DFT results

* NaLa(O2)2 (I41/amd), (001) surface: r²SCAN surface energy per unit area 0.3 J/m^2
* VNiPt (Cmcm), (131) surface: r²SCAN E_vac − EF 4.8 eV
* RbLi3Sc2Sb2Te2 (R3m, No. 160): r2SCAN+rVV10 shear modulus of elasticity 26 GPa, modulus of elasticity 64 GPa
* Na2Ga4Th4N5 (P-3m1, No. 164): r2SCAN+rVV10 heat of formation -1.0 eV per atom
* Ag2Hg2SiSe3S2 (P1, No. 1): r²SCAN formation energy with respect to competing phases 41 meV/atom
* Ag8Hg3HfSn3TcTe8Se8 (C2, No. 5): r2SCAN+rVV10 heat of formation -0.2 eV per atom
* Sr7Ag24BeF48 (Cm, No. 8): r²SCAN total magnetic moment per atom 0.0 μB/atom
* stibioclaudetite (SbAsO3): HSE06+D3 calculated Eg^dir 4.56 eV, calculated fundamental gap including spin–orbit effects 4.43 eV, calculated density 5.24 g/cm³, formation energy with respect to competing phases -13 meV/atom
* CsRbTlAlO4 (I-4, No. 82): r²SCAN calculated density 5.76 g/cm³, cohesive energy of the solid 4.18 eV per atom
* TaMoO4 (I41md, No. 109): r²SCAN heat of formation -2.5 eV per atom
* (101) TbEr3Br6 surface (P2/m, No. 10): r2SCAN+rVV10 (remark: 4f levels left out) ionisation energy I at the semilocal level 4.26 eV, EA (semi-local DFT) 3.33 eV
* Mn4GaSe4S4 (F-43m, No. 216): HSE calculated Eg^dir 0.39 eV